We ran PET-MAD-S 1.6 (machine-learned potential) on ordered GaP0.25As0.5Sb0.25 (space group Pm) ((001) in-plane biaxial strain of -3.6%, no out-of-plane cell relaxation) and found that its elastic strain energy is 32.02 meV/atom and its average in-plane stress (tensile positive) is -6.582 GPa.
When calcium manganese oxide (space group Pm-3m) (under 7.5 GPa) is calculated with r²SCAN, the volume per atom is 10.0 Å³ per atom.